We ran PBEsol on ordered Ga$_{0.75}$Al$_{0.25}$Sb [Cm] and found that its lattice parameter along the a axis is 14.21 angstrom, its b-axis lattice constant is 8.642 angstrom and its lattice parameter c is 10.30 angstrom.
When Cu substituting for Fe (next to 6 Co and 2 Ni) in Fe6Co5Ni [Pmmm] (8.33% Cu) is calculated with PBEsol, the lattice parameter along the a axis is 2.814 angstrom, the b-axis lattice constant is 5.591 angstrom, the lattice parameter c is 8.365 angstrom, the average bond length at the dopant site (8 nearest neighbors) is 2.458 angstrom and the relative change in volume per atom is -0.132 %.